Relaxed structures from a DFT study of atomic H adsorbed on Al-terminated γ-TiAl(110) precovered with 3.7 CH3CH(CH3)O per nm²

They can include metastable forms and reference structures, such as a clean host or a free molecule. Learned potentials proposed many of the starting structures, and made any amorphous part.

A slab (Al48C15H36O5Ti36), relaxed in rev-vdW-DF2 with the first 48 atoms held:
140
Lattice="12.1905 0 0 -4.0635 11.2331 0 0 0 25" pbc="T T F"
Al 0 1.404 6
Al 4.064 1.404 6
Al 8.127 1.404 6
Al 0 4.212 6
Al 4.064 4.212 6
Al 8.127 4.212 6
Al 0 7.021 6
Al 4.064 7.021 6
Al 8.127 7.021 6
Al 0 9.829 6
Al 4.064 9.829 6
Al 8.127 9.829 6
Ti 2.032 0 7.404
Ti 6.095 0 7.404
Ti 10.159 0 7.404
Ti 2.032 2.808 7.404
Ti 6.095 2.808 7.404
Ti 10.159 2.808 7.404
Ti -2.032 5.617 7.404
Ti 2.032 5.617 7.404
Ti 6.095 5.617 7.404
Ti -2.032 8.425 7.404
Ti 2.032 8.425 7.404
Ti 6.095 8.425 7.404
Al 0 1.404 8.808
Al 4.064 1.404 8.808
Al 8.127 1.404 8.808
Al 0 4.212 8.808
Al 4.064 4.212 8.808
Al 8.127 4.212 8.808
Al 0 7.021 8.808
Al 4.064 7.021 8.808
Al 8.127 7.021 8.808
Al 0 9.829 8.808
Al 4.064 9.829 8.808
Al 8.127 9.829 8.808
Ti 2.032 0 10.212
Ti 6.095 0 10.212
Ti 10.159 0 10.212
Ti 2.032 2.808 10.212
Ti 6.095 2.808 10.212
Ti 10.159 2.808 10.212
Ti -2.032 5.617 10.212
Ti 2.032 5.617 10.212
Ti 6.095 5.617 10.212
Ti -2.032 8.425 10.212
Ti 2.032 8.425 10.212
Ti 6.095 8.425 10.212
Al 0.004 1.412 11.63
Al 4.053 1.399 11.629
Al 8.132 1.405 11.621
Al 0.003 4.219 11.623
Al 4.069 4.209 11.605
Al 8.123 4.21 11.611
Al 0.01 7.022 11.631
Al 4.06 7.022 11.612
Al 8.128 7.044 11.62
Al 0.014 9.827 11.639
Al 4.058 9.828 11.628
Al 8.12 9.824 11.632
Ti 1.987 0.01 12.992
Ti 6.138 0.003 12.982
Ti 6.042 2.803 12.963
Ti 10.177 2.809 12.961
Ti 2.066 5.606 12.95
Ti 6.157 5.632 12.952
Ti 10.082 5.621 12.967
Ti -1.957 8.436 12.997
Ti 6.034 8.43 12.99
Ti 10.152 0.011 13.052
Ti 2.055 2.861 13.091
Ti 2.012 8.399 13.077
H 2.317 4.284 14.348
Al -0.011 1.427 14.368
Al 4.076 1.433 14.4
Al 8.06 1.405 14.422
Al -0.173 4.193 14.417
Al 8.097 4.225 14.414
Al 4.061 7.022 14.427
Al 8.121 7.003 14.401
Al 4.059 9.831 14.374
Al 8.15 9.88 14.408
Al 4.237 4.213 14.465
Al -0.022 6.986 14.451
Al -0.024 9.812 14.455
O 4.196 0.032 15.701
O 8.252 2.817 15.729
O 0.099 5.513 15.745
O 8.053 8.453 15.658
O 4.197 5.609 15.783
H 10.151 2.524 16.504
H 6.101 5.944 16.526
H 1.979 5.788 16.573
H 1.496 3.356 16.69
H 5.746 0.89 16.76
H 1.936 9.623 16.83
C 9.138 2.764 16.887
H 9.558 4.895 16.888
C 0.981 5.462 16.913
C 5.09 5.722 16.928
C 4.873 0.242 16.976
H 5.514 3.595 17.033
C 8.062 8.446 17.113
H -2.15 7.572 17.176
H 4.575 7.813 17.218
H 6.255 9.647 17.209
H 8.652 0.685 17.274
H -2.172 9.349 17.285
H 3.526 1.878 17.444
C 1.066 4.039 17.439
H 7.559 7.509 17.418
H 7.767 10.58 17.355
H 0.349 7.435 17.529
C 1.295 10.158 17.549
C 9.164 4.122 17.569
C -2.69 8.429 17.603
C 7.27 9.635 17.633
H 0.067 3.666 17.719
C 5.129 4.403 17.678
C 8.67 1.648 17.808
C 4.621 6.878 17.799
H 0.436 9.518 17.805
C 3.908 0.958 17.909
H 8.15 4.413 17.889
H 4.122 4.129 18.028
C 0.45 6.428 17.956
H 3.049 0.308 18.138
H 7.657 1.859 18.189
H 3.618 6.676 18.207
H 1.704 4.01 18.337
H -0.536 6.103 18.323
H 9.811 4.087 18.46
H 1.873 10.337 18.469
H 5.79 4.482 18.556
H 5.316 7.031 18.641
H 9.354 1.549 18.666
H -2.653 8.361 18.703
H 7.198 9.594 18.732
H 1.14 6.487 18.813
H 4.409 1.227 18.853

A slab (Al48C15H36O5Ti36), relaxed in rev-vdW-DF2 with the first 48 atoms held:
140
Lattice="12.1905 0 0 -4.0635 11.2331 0 0 0 25" pbc="T T F"
Al 0 1.404 6
Al 4.064 1.404 6
Al 8.127 1.404 6
Al 0 4.212 6
Al 4.064 4.212 6
Al 8.127 4.212 6
Al 0 7.021 6
Al 4.064 7.021 6
Al 8.127 7.021 6
Al 0 9.829 6
Al 4.064 9.829 6
Al 8.127 9.829 6
Ti 2.032 0 7.404
Ti 6.095 0 7.404
Ti 10.159 0 7.404
Ti 2.032 2.808 7.404
Ti 6.095 2.808 7.404
Ti 10.159 2.808 7.404
Ti -2.032 5.617 7.404
Ti 2.032 5.617 7.404
Ti 6.095 5.617 7.404
Ti -2.032 8.425 7.404
Ti 2.032 8.425 7.404
Ti 6.095 8.425 7.404
Al 0 1.404 8.808
Al 4.064 1.404 8.808
Al 8.127 1.404 8.808
Al 0 4.212 8.808
Al 4.064 4.212 8.808
Al 8.127 4.212 8.808
Al 0 7.021 8.808
Al 4.064 7.021 8.808
Al 8.127 7.021 8.808
Al 0 9.829 8.808
Al 4.064 9.829 8.808
Al 8.127 9.829 8.808
Ti 2.032 0 10.212
Ti 6.095 0 10.212
Ti 10.159 0 10.212
Ti 2.032 2.808 10.212
Ti 6.095 2.808 10.212
Ti 10.159 2.808 10.212
Ti -2.032 5.617 10.212
Ti 2.032 5.617 10.212
Ti 6.095 5.617 10.212
Ti -2.032 8.425 10.212
Ti 2.032 8.425 10.212
Ti 6.095 8.425 10.212
Al 0.01 1.399 11.626
Al 4.062 1.381 11.614
Al 8.127 1.384 11.601
Al 0.002 4.224 11.634
Al 4.076 4.219 11.592
Al 8.119 4.222 11.602
Al 0.009 7.004 11.638
Al 4.066 7.011 11.618
Al 8.112 7.024 11.621
Al 0.004 9.827 11.633
Al 4.06 9.835 11.623
Al 8.121 9.842 11.632
Ti 2.08 2.824 12.937
Ti 6.102 2.792 12.893
Ti 10.143 2.797 12.902
Ti -2.044 8.421 12.927
Ti 6.112 5.617 13.04
Ti 10.082 5.614 13.048
Ti 2.071 8.399 12.992
Ti 6.048 8.432 12.969
Ti 2.037 0.013 13.072
Ti 10.168 0.002 13.056
Ti 2.075 5.566 13.077
Ti 2.014 11.22 13.051
H 2.305 4.154 14.342
Al -0.015 1.415 14.423
Al 4.072 1.412 14.438
Al 8.084 1.373 14.401
Al -0.163 4.236 14.408
Al 4.229 4.229 14.441
Al 8.097 4.203 14.429
Al -0.035 6.951 14.38
Al 4.089 7.02 14.368
Al 8.157 7.024 14.433
Al -0.017 9.848 14.431
Al 4.058 9.82 14.361
Al 8.17 9.845 14.435
O -0.033 8.371 15.636
O 8.21 2.77 15.72
O 0.12 2.872 15.704
O 7.954 8.436 15.74
O 4.184 2.849 15.758
H 5.976 8.345 16.359
H 10.108 2.563 16.526
H 2.025 2.888 16.524
H 6.066 2.888 16.629
C 6.978 8.417 16.83
C 9.076 2.687 16.896
C 0.984 2.926 16.884
C 5.014 2.853 16.962
H 1.024 5.094 16.983
H 6.891 10.576 16.957
H 8.727 0.553 17.113
H 5.06 0.692 17.123
H 9.297 4.84 17.078
H 7.112 6.272 17.074
C -0.092 8.244 17.087
H 0.915 0.781 17.187
H 4.854 5.009 17.186
H 2.024 7.785 17.22
H -2.12 8.981 17.152
H -0.403 7.201 17.288
H 1.633 9.505 17.448
H -0.88 10.235 17.425
C 0.744 4.236 17.617
C -1.152 9.186 17.63
C 7.065 9.711 17.617
C 8.677 1.472 17.718
C 4.766 1.565 17.729
C 0.706 1.707 17.747
C 8.97 3.98 17.685
C 7.221 7.185 17.681
C 1.296 8.479 17.665
C 4.697 4.094 17.781
H -0.315 4.339 17.9
H 3.702 1.468 17.993
H 7.932 4.154 18.01
H 7.652 1.578 18.104
H -0.344 1.687 18.078
H 3.652 4.081 18.127
H 8.234 7.201 18.115
H 8.051 9.821 18.095
H 6.293 9.723 18.402
H 1.353 4.278 18.534
H 6.486 7.137 18.501
H 9.359 1.352 18.574
H 1.35 1.717 18.641
H 9.606 3.931 18.584
H 5.356 1.549 18.659
H 5.355 4.146 18.663
H -1.253 9.063 18.72
H 1.286 8.336 18.757

A slab (Al48C15H36O5Ti36), relaxed in rev-vdW-DF2 with the first 48 atoms held:
140
Lattice="12.1905 0 0 -4.0635 11.2331 0 0 0 25" pbc="T T F"
Al 0 1.404 6
Al 4.064 1.404 6
Al 8.127 1.404 6
Al 0 4.212 6
Al 4.064 4.212 6
Al 8.127 4.212 6
Al 0 7.021 6
Al 4.064 7.021 6
Al 8.127 7.021 6
Al 0 9.829 6
Al 4.064 9.829 6
Al 8.127 9.829 6
Ti 2.032 0 7.404
Ti 6.095 0 7.404
Ti 10.159 0 7.404
Ti 2.032 2.808 7.404
Ti 6.095 2.808 7.404
Ti 10.159 2.808 7.404
Ti -2.032 5.617 7.404
Ti 2.032 5.617 7.404
Ti 6.095 5.617 7.404
Ti -2.032 8.425 7.404
Ti 2.032 8.425 7.404
Ti 6.095 8.425 7.404
Al 0 1.404 8.808
Al 4.064 1.404 8.808
Al 8.127 1.404 8.808
Al 0 4.212 8.808
Al 4.064 4.212 8.808
Al 8.127 4.212 8.808
Al 0 7.021 8.808
Al 4.064 7.021 8.808
Al 8.127 7.021 8.808
Al 0 9.829 8.808
Al 4.064 9.829 8.808
Al 8.127 9.829 8.808
Ti 2.032 0 10.212
Ti 6.095 0 10.212
Ti 10.159 0 10.212
Ti 2.032 2.808 10.212
Ti 6.095 2.808 10.212
Ti 10.159 2.808 10.212
Ti -2.032 5.617 10.212
Ti 2.032 5.617 10.212
Ti 6.095 5.617 10.212
Ti -2.032 8.425 10.212
Ti 2.032 8.425 10.212
Ti 6.095 8.425 10.212
Al -0.002 1.419 11.624
Al 4.073 1.412 11.632
Al 8.123 1.411 11.623
Al 0 4.202 11.618
Al 4.059 4.205 11.622
Al 8.121 4.199 11.61
Al -0.007 7.036 11.612
Al 4.053 7.037 11.622
Al 8.131 7.028 11.61
Al -0.008 9.826 11.613
Al 4.069 9.812 11.63
Al 8.131 9.825 11.617
Ti 2.038 0.015 12.912
Ti 2.009 5.642 12.923
Ti 6.082 5.621 12.911
Ti 10.144 5.607 12.907
Ti 10.145 0.004 12.969
Ti 6.171 8.421 13.043
Ti 2.081 11.211 12.994
Ti 2.032 2.822 13.064
Ti 6.078 2.796 13.06
Ti 10.169 2.806 13.054
Ti -2.034 8.432 13.054
Ti 1.966 8.465 13.078
H 1.734 9.858 14.326
Al 0.009 1.42 14.431
Al 4.004 1.412 14.434
Al 8.14 1.382 14.361
Al 0.011 4.215 14.431
Al 4.071 4.225 14.428
Al 8.154 4.173 14.399
Al -0.023 7.036 14.429
Al 8.145 7.009 14.428
Al 4.092 7.08 14.392
Al 4.19 9.822 14.352
Al 8.137 9.822 14.425
Al -0.166 9.841 14.478
O -0.157 5.627 15.735
O 7.994 5.561 15.707
O 3.935 5.679 15.699
O -3.941 11.227 15.718
O 4.184 0.014 15.768
H 6.172 0.071 16.369
H 6.089 5.396 16.507
H 10.112 5.662 16.514
H 2.03 5.825 16.504
H -2.045 11.183 16.562
C 5.173 0.026 16.846
C 7.123 5.475 16.881
C -1.045 5.635 16.899
C 3.066 5.748 16.875
C -3.092 11.204 16.91
H 7.38 3.322 17.049
H 1.144 9.099 17.004
H 0.976 2.123 17.111
H 5.08 2.175 17.066
H -1.105 3.478 17.09
H 2.948 3.592 17.079
H 6.95 7.622 17.119
H -0.957 7.788 17.116
H 3.317 7.898 17.064
H -3.181 9.049 17.093
C 0.988 9.979 17.648
C 0.731 1.234 17.712
C 4.965 1.272 17.685
C 7.477 4.226 17.673
C -0.831 4.36 17.691
C 3.223 4.472 17.682
C 7.274 6.744 17.699
C -0.776 6.884 17.718
C 3.416 6.989 17.679
C -3.391 9.944 17.699
H -0.322 1.3 18.028
H 0.221 4.266 18
H 4.262 4.352 18.027
H 8.322 6.887 18.005
H 7.743 9.919 18.009
H 3.959 1.278 18.134
H 8.508 4.278 18.052
H 0.264 6.904 18.078
H 4.449 6.936 18.055
H -0.007 9.902 18.115
H 1.75 9.956 18.443
H 5.712 1.316 18.493
H 6.795 4.119 18.532
H 2.737 7.086 18.541
H 1.369 1.244 18.61
H -1.456 4.362 18.598
H 2.568 4.498 18.568
H 6.657 6.687 18.61
H -1.446 6.917 18.592
H -2.758 9.898 18.601

A slab (Al48C15H36O5Ti36), relaxed in rev-vdW-DF2 with the first 48 atoms held:
140
Lattice="12.1905 0 0 -4.0635 11.2331 0 0 0 25" pbc="T T F"
Al 0 1.404 6
Al 4.064 1.404 6
Al 8.127 1.404 6
Al 0 4.212 6
Al 4.064 4.212 6
Al 8.127 4.212 6
Al 0 7.021 6
Al 4.064 7.021 6
Al 8.127 7.021 6
Al 0 9.829 6
Al 4.064 9.829 6
Al 8.127 9.829 6
Ti 2.032 0 7.404
Ti 6.095 0 7.404
Ti 10.159 0 7.404
Ti 2.032 2.808 7.404
Ti 6.095 2.808 7.404
Ti 10.159 2.808 7.404
Ti -2.032 5.617 7.404
Ti 2.032 5.617 7.404
Ti 6.095 5.617 7.404
Ti -2.032 8.425 7.404
Ti 2.032 8.425 7.404
Ti 6.095 8.425 7.404
Al 0 1.404 8.808
Al 4.064 1.404 8.808
Al 8.127 1.404 8.808
Al 0 4.212 8.808
Al 4.064 4.212 8.808
Al 8.127 4.212 8.808
Al 0 7.021 8.808
Al 4.064 7.021 8.808
Al 8.127 7.021 8.808
Al 0 9.829 8.808
Al 4.064 9.829 8.808
Al 8.127 9.829 8.808
Ti 2.032 0 10.212
Ti 6.095 0 10.212
Ti 10.159 0 10.212
Ti 2.032 2.808 10.212
Ti 6.095 2.808 10.212
Ti 10.159 2.808 10.212
Ti -2.032 5.617 10.212
Ti 2.032 5.617 10.212
Ti 6.095 5.617 10.212
Ti -2.032 8.425 10.212
Ti 2.032 8.425 10.212
Ti 6.095 8.425 10.212
Al 0.005 1.406 11.625
Al 4.062 1.404 11.627
Al 8.128 1.394 11.606
Al -0.006 4.207 11.611
Al 4.061 4.223 11.632
Al 8.134 4.213 11.607
Al 0 7.018 11.628
Al 4.042 7.005 11.631
Al 8.144 7.035 11.62
Al 0.011 9.838 11.629
Al 4.059 9.82 11.626
Al 8.121 9.833 11.638
Ti 10.15 2.792 12.92
Ti 6.177 5.626 12.946
Ti 1.988 0.027 12.991
Ti 2.106 2.846 13.021
Ti 6.057 2.793 12.956
Ti 1.942 5.579 13.025
Ti -1.982 8.442 12.975
Ti 6.049 8.421 12.979
Ti 2.077 11.229 12.98
Ti 10.169 0.006 13.06
Ti 10.144 5.6 13.055
Ti 2.014 8.405 13.06
Al -0.038 1.416 14.443
Al 4.07 1.413 14.445
Al 8.109 1.39 14.42
H 1.805 4.211 14.37
Al 4.263 4.204 14.444
Al 8.084 4.213 14.413
Al -0.035 7.017 14.393
Al 4.121 7.031 14.384
Al 8.131 6.989 14.376
Al -0.066 9.816 14.423
Al 4.058 9.821 14.36
Al 8.161 9.867 14.433
Al -0.179 4.208 14.478
O 8.041 8.393 15.649
O 8.185 2.812 15.719
O 4.018 5.645 15.697
O 0.17 11.193 15.734
O 0.033 2.816 15.795
H 2.057 10.798 16.495
H 1.898 3.222 16.593
H 9.946 3.347 16.662
H 2.295 5.439 16.821
H 1.5 0.801 16.878
H 9.717 0.897 16.854
C 8.965 2.927 16.948
H 2.941 7.83 16.879
C 1.053 11.06 16.888
H 5.585 1.942 16.962
C 0.907 2.891 16.958
C 3.355 5.699 16.993
H 5.971 9.485 16.953
H 7.102 7.272 17.097
C 7.711 8.197 17.053
H 0.48 8.988 17.208
H 0.158 4.879 17.443
H 8.093 4.863 17.396
H 9.59 7.167 17.408
H 3.964 3.674 17.477
H 7.462 10.297 17.5
C 5.187 1.153 17.62
C 1.054 1.516 17.588
C 9.171 1.549 17.553
C 3.429 7.109 17.555
C 6.882 9.362 17.559
H 4.478 7.415 17.7
H 8.204 1.077 17.79
C 9.004 7.997 17.832
H -2.572 8.909 17.778
C 0.54 9.934 17.771
H 0.072 1.138 17.912
C 0.338 3.91 17.936
C 8.248 3.887 17.885
C 4.013 4.683 17.91
H 4.186 1.448 17.971
H 5.074 4.94 18.058
H 7.265 3.485 18.176
H -0.463 10.174 18.157
H -0.617 3.554 18.351
H 5.848 1.07 18.498
H 1.708 1.575 18.474
H 9.754 1.625 18.485
H 2.915 7.152 18.528
H 6.595 9.201 18.61
H 1.219 9.781 18.625
H 1.036 4.072 18.772
H 8.844 4.054 18.796
H 3.516 4.663 18.892
H 8.79 7.777 18.89

A slab (Al48C15H36O5Ti36), relaxed in rev-vdW-DF2 with the first 48 atoms held:
140
Lattice="12.1905 0 0 -4.0635 11.2331 0 0 0 25" pbc="T T F"
Al 0 1.404 6
Al 4.064 1.404 6
Al 8.127 1.404 6
Al 0 4.212 6
Al 4.064 4.212 6
Al 8.127 4.212 6
Al 0 7.021 6
Al 4.064 7.021 6
Al 8.127 7.021 6
Al 0 9.829 6
Al 4.064 9.829 6
Al 8.127 9.829 6
Ti 2.032 0 7.404
Ti 6.095 0 7.404
Ti 10.159 0 7.404
Ti 2.032 2.808 7.404
Ti 6.095 2.808 7.404
Ti 10.159 2.808 7.404
Ti -2.032 5.617 7.404
Ti 2.032 5.617 7.404
Ti 6.095 5.617 7.404
Ti -2.032 8.425 7.404
Ti 2.032 8.425 7.404
Ti 6.095 8.425 7.404
Al 0 1.404 8.808
Al 4.064 1.404 8.808
Al 8.127 1.404 8.808
Al 0 4.212 8.808
Al 4.064 4.212 8.808
Al 8.127 4.212 8.808
Al 0 7.021 8.808
Al 4.064 7.021 8.808
Al 8.127 7.021 8.808
Al 0 9.829 8.808
Al 4.064 9.829 8.808
Al 8.127 9.829 8.808
Ti 2.032 0 10.212
Ti 6.095 0 10.212
Ti 10.159 0 10.212
Ti 2.032 2.808 10.212
Ti 6.095 2.808 10.212
Ti 10.159 2.808 10.212
Ti -2.032 5.617 10.212
Ti 2.032 5.617 10.212
Ti 6.095 5.617 10.212
Ti -2.032 8.425 10.212
Ti 2.032 8.425 10.212
Ti 6.095 8.425 10.212
Al 0.016 1.409 11.635
Al 4.057 1.412 11.629
Al 8.118 1.377 11.624
Al -0.018 4.212 11.621
Al 4.074 4.226 11.629
Al 8.132 4.21 11.612
Al 0 7.022 11.624
Al 4.061 7.009 11.634
Al 8.135 7.029 11.603
Al -0.004 9.823 11.615
Al 4.065 9.829 11.631
Al 8.132 9.842 11.619
Ti -2.039 8.433 12.923
Ti 10.233 0.002 12.983
Ti 6.12 2.804 13.042
Ti 10.1 2.788 12.966
Ti 2.066 2.852 13.003
Ti 1.942 5.588 13.011
Ti 6.186 5.627 12.966
Ti 2.099 8.41 12.998
Ti 6.042 8.421 12.986
Ti 1.959 11.214 12.987
Ti 2.015 0.016 13.072
Ti -2.026 5.628 13.055
Al 4.071 1.418 14.367
Al 8.121 1.416 14.4
Al -0.158 4.224 14.45
H 1.846 4.227 14.351
Al 4.155 4.182 14.379
Al 8.139 4.208 14.359
Al 4.062 6.994 14.433
Al 8.11 7.009 14.418
Al -0.052 9.85 14.416
Al 4.046 9.811 14.429
Al -0.045 1.412 14.45
Al -0.042 7.03 14.453
Al 8.108 9.832 14.451
O 8.228 0.035 15.709
O 4.179 5.517 15.734
O 8.228 8.384 15.737
O 0.074 2.849 15.754
O 0.098 8.474 15.751
H 6.073 5.116 16.486
H 2.003 8.873 16.46
H 1.797 3.591 16.636
H 5.986 10.896 16.616
H 9.684 2.112 16.735
H -2.193 8.862 16.698
H 1.826 1.089 16.802
H 9.784 6.394 16.757
C 9.049 0.037 16.915
C 5.074 5.39 16.884
H 5.574 7.496 16.928
C 1.01 8.617 16.883
C 0.887 3.043 16.952
H 1.491 6.506 16.972
C 9.021 8.419 16.965
H 4.5 3.322 17.23
H 0.49 10.706 17.2
C 9.177 1.45 17.456
C 1.288 1.704 17.541
H -0.277 4.804 17.451
C 9.236 7.009 17.488
H 4.207 9.33 17.49
H 8.115 10.3 17.54
C 5.164 6.723 17.599
C 1.106 7.302 17.631
H 8.181 1.867 17.681
H 8.27 6.521 17.7
C 4.564 4.274 17.782
C 0.521 9.758 17.763
H 0.394 1.157 17.878
C 0.089 3.887 17.934
H 4.168 7.039 17.947
C 4.356 10.328 17.926
H 0.119 7.004 18.017
C 8.303 9.306 17.97
H -0.49 9.547 18.147
H 3.565 4.521 18.176
H 3.379 10.719 18.249
H -0.78 3.324 18.305
H 7.338 8.862 18.257
H 9.766 1.44 18.387
H 1.945 1.857 18.412
H -2.374 7.039 18.424
H 5.826 6.642 18.476
H 1.794 7.402 18.486
H 5.25 4.128 18.632
H 1.196 9.893 18.621
H 0.716 4.177 18.793
H 5.005 10.223 18.81
H -3.275 9.435 18.877

A slab (Al48C15H35O5Ti36), relaxed in rev-vdW-DF2 with the first 48 atoms held:
139
Lattice="12.1905 0 0 -4.0635 11.2331 0 0 0 25" pbc="T T F"
Al 0 1.404 6
Al 4.064 1.404 6
Al 8.127 1.404 6
Al 0 4.212 6
Al 4.064 4.212 6
Al 8.127 4.212 6
Al 0 7.021 6
Al 4.064 7.021 6
Al 8.127 7.021 6
Al 0 9.829 6
Al 4.064 9.829 6
Al 8.127 9.829 6
Ti 2.032 0 7.404
Ti 6.095 0 7.404
Ti 10.159 0 7.404
Ti 2.032 2.808 7.404
Ti 6.095 2.808 7.404
Ti 10.159 2.808 7.404
Ti -2.032 5.617 7.404
Ti 2.032 5.617 7.404
Ti 6.095 5.617 7.404
Ti -2.032 8.425 7.404
Ti 2.032 8.425 7.404
Ti 6.095 8.425 7.404
Al 0 1.404 8.808
Al 4.064 1.404 8.808
Al 8.127 1.404 8.808
Al 0 4.212 8.808
Al 4.064 4.212 8.808
Al 8.127 4.212 8.808
Al 0 7.021 8.808
Al 4.064 7.021 8.808
Al 8.127 7.021 8.808
Al 0 9.829 8.808
Al 4.064 9.829 8.808
Al 8.127 9.829 8.808
Ti 2.032 0 10.212
Ti 6.095 0 10.212
Ti 10.159 0 10.212
Ti 2.032 2.808 10.212
Ti 6.095 2.808 10.212
Ti 10.159 2.808 10.212
Ti -2.032 5.617 10.212
Ti 2.032 5.617 10.212
Ti 6.095 5.617 10.212
Ti -2.032 8.425 10.212
Ti 2.032 8.425 10.212
Ti 6.095 8.425 10.212
Al 0.001 1.389 11.619
Al 4.066 1.387 11.617
Al 8.13 1.396 11.608
Al 0.001 4.226 11.618
Al 4.068 4.218 11.607
Al 8.127 4.226 11.615
Al 0.005 7.014 11.627
Al 4.064 7.011 11.62
Al 8.117 7.016 11.629
Al 0.005 9.836 11.63
Al 4.063 9.839 11.621
Al 8.118 9.835 11.63
Ti 2.045 2.81 12.912
Ti 6.108 2.809 12.911
Ti 10.168 2.803 12.914
Ti -2.042 8.426 12.925
Ti 6.087 0.004 13.048
Ti 2.035 5.609 13.042
Ti 2.066 8.425 12.984
Ti 6.046 8.425 12.975
Ti 2.029 0.004 13.064
Ti 10.164 0.001 13.052
Ti 6.106 5.618 13.052
Ti 10.14 5.612 13.058
Al -0.016 1.399 14.431
Al 4.051 1.407 14.425
Al 8.1 1.378 14.409
Al -0.024 4.221 14.41
Al 4.045 4.238 14.411
Al 8.112 4.214 14.432
Al -0.023 6.976 14.391
Al 4.055 7.023 14.361
Al 8.177 7.016 14.437
Al 4.058 9.824 14.361
Al 8.169 9.838 14.434
Al -0.021 9.86 14.428
O -0.02 8.392 15.647
O 0.114 2.831 15.725
O 4.174 2.834 15.718
O 8.236 2.775 15.719
O 7.957 8.431 15.739
H 5.979 8.321 16.351
H 10.129 2.587 16.541
H 2.021 2.869 16.535
H 6.066 2.905 16.562
C 6.978 8.403 16.825
C 9.093 2.698 16.904
C 0.981 2.873 16.903
C 5.019 2.866 16.911
H 6.873 10.562 16.949
H 0.972 5.038 17.047
H 8.764 0.559 17.112
H 5.087 0.708 17.11
H 9.292 4.851 17.094
H 4.859 5.023 17.104
H 7.133 6.261 17.075
C -0.081 8.264 17.097
H 0.962 0.722 17.161
H 2.036 7.818 17.238
H -2.115 8.99 17.157
H -0.385 7.219 17.297
H -0.882 10.25 17.434
H 1.635 9.537 17.459
C -1.149 9.2 17.637
C 7.05 9.699 17.61
C 8.699 1.476 17.718
C 0.734 1.631 17.74
C 4.793 1.589 17.703
C 8.964 3.987 17.694
C 4.702 4.118 17.713
C 0.717 4.162 17.665
C 7.23 7.176 17.68
C 1.303 8.51 17.678
H 3.733 1.487 17.984
H 7.92 4.15 18.005
H -0.341 4.234 17.959
H -0.315 1.58 18.073
H 7.67 1.571 18.096
H 3.659 4.11 18.062
H 8.241 7.203 18.118
H 8.032 9.818 18.093
H 6.273 9.707 18.391
H 6.493 7.123 18.497
H 9.376 1.362 18.58
H 1.379 1.638 18.633
H 5.394 1.596 18.626
H 9.587 3.942 18.601
H 1.334 4.199 18.577
H 5.363 4.182 18.592
H -1.252 9.076 18.727
H 1.29 8.37 18.771
